Calculated properties

According to DFT (r2SCAN), the recoil ejection of GeO from the surface of O-modified Ge(100) (0.8 O atoms/nm² added to the clean p(2×2) buckled-dimer surface) (kick along the outward normal to the group GeO as a whole with ligands that it shared with its neighbours, which has 2 Ge-Ge and 1 O-Ge bonds to the surface and whose Ge lies 0.07 Å below the highest atom, 1.28 nm² cell at 0 K) (remark: Bader's method divides the host's own bonds unreliably) has a Bader charge of the kicked Ge (before the kick) of 0.64 e and a mean Bader charge of the Ge bonded to it (before the kick) of 0.18 e.